DFT results

Calculations on the neutral point defect F_i in orthorhombic Cl17PW6 in #44 (cell size N_atoms = 24) with HSE06 (remark: doubtful: the result may have an error that comes from the set-up or the analysis) yield a maximum atom-resolved spin moment of 0.787 μ_B.
With r2SCAN, we obtain for rhombohedral O6RuY3 in #148 a maximum atom-resolved spin moment of 1.621 μ_B.